compound	space group	method	density [g/cm³]	energy above competing phases [meV/atom]	cohesive energy [eV/atom]
ordered Mg0.25Zn0.75O	P63mc	r²SCAN	5.00	24	4.13
NaSbTeO6	Pnn2	r²SCAN+rVV10	5.45	66	4.07